According to RPBE, Ru [Fm$\bar{3}$m] (under uniaxial compression along [100], all other stress components relaxed) has a true compressive stress at 0.8% compression of 2.48 GPa, a true compressive stress at 2% compression of 6.27 GPa, a true compressive stress at 4% compression of 13.3 GPa, a true compressive stress at 6% compression of 21.2 GPa and a true compressive stress at 8% compression of 29.3 GPa.